First-principles data

According to r²SCAN, hexagonal Rh6LaGe3Si in P-6m2 has a reflectance (450 nm) of 51 %, a reflectance (550 nm) of 51 %, a reflectance (633 nm) of 56 % and a reflectance (650 nm) of 57 %. According to r²SCAN, Rb2USi4O12 in P-1 has an electrons per atom (filled shells, Si 3p) of 0.9, a band centre from the valence band top (filled shells, Si 3p) of -4.95 eV, an electrons per atom (filled shells, O 2p) of 5.0 and a band centre from the valence band top (filled shells, O 2p) of -2.73 eV. At the r²SCAN level, tetragonal TaKCl2F4 in P42/mcm shows an electron density of states mass of 15 m_e, an effective density of conduction states at 300 K of 1.4e+21 per cm³, a distance to the next conduction band of 0.00 eV, a hole mass of 9.0 m_e, a hole density of states mass of 19 m_e and an effective density of valence states at 300 K of 2e+21 per cm³. According to r2SCAN+rVV10, monoclinic IrPdBr6 in C2/m has a formation energy of -0.30 eV per atom. According to r²SCAN, hexagonal NbTiCAs in P-6m2 has a unscreened plasma energy of free electrons of 2.34 eV, a least unscreened plasma energy over polarisations of 2.19 eV, a lowest plasmon of 21.12 eV, a sunlight absorbed by an opaque piece of 45 %, a daylight through a 10 nm film of 24 % and a width of hyperbolic range of 0.00 eV. According to r²SCAN, orthorhombic AlAu5Pd6 in Immm has an elastic constant (C11) of 223 GPa, an elastic constant (C12) of 159 GPa, an elastic constant (C13) of 105 GPa, an elastic constant (C22) of 178 GPa, an elastic constant (C23) of 168 GPa and an elastic constant (C33) of 224 GPa. According to r²SCAN, tetragonal Rh5MoMg2B2 in P4/mbm has a states at the Fermi level per eV per atom of its element (Mo 4d) of 0.98, a states at the Fermi level per eV per atom of its element (Rh 4d) of 0.37 and a states at the Fermi level per eV per atom of its element (B 2p) of 0.11. At the HSE level, triclinic Fe2BaF7 in P-1 shows a sizes of the largest moments within atomic spheres (Fe) of 4.05 μB and a sizes of the largest moments within atomic spheres (F) of 0.12 μB. At the r²SCAN level, CsPb(BF4)3 in Cm shows an electrons per atom (filled shells, B 2p) of 0.8, a band centre from the valence band top (filled shells, B 2p) of -4.42 eV, an electrons per atom (filled shells, F 2p) of 5.5 and a band centre from the valence band top (filled shells, F 2p) of -2.21 eV. At the r²SCAN level, rhombohedral Al4Zr2C5 in R-3m shows a nearest neighbours (Al–C) of 1.94 Å and a nearest neighbours (Zr–C) of 2.36 Å. According to r²SCAN, monoclinic Sc6As2TeSe3 in C2/m has a nearest neighbours (Sc–Se) of 2.65 Å, a nearest neighbours (Sc–As) of 2.67 Å and a nearest neighbours (Sc–Te) of 2.91 Å. At the r2SCAN + spin-orbit coupling level, orthorhombic GaCoMn2 in Imm2 shows an orbital moments (spins along a, Co) of 0.056 μB and an orbital moments (spins along b, Co) of 0.050 μB. At the r²SCAN level, Zr3GeN in Cmcm shows a resistivity times mean free path along worst axis of 37.6 ×10⁻¹⁶ Ω m². At the r²SCAN level, trigonal Sn2Sr in P-3m1 shows a permittivity at 633 nm (ε1) of 20 and a permittivity at 633 nm (ε2) of 20. At the r²SCAN level, monoclinic Pu2Cl2F3 in C2/m shows a nearest neighbours (Pu–F) of 2.42 Å and a nearest neighbours (Pu–Cl) of 2.92 Å. At the r²SCAN level, tetragonal Ru2USi2 in I4/mmm shows a states at the Fermi level of 0.49 per eV per atom.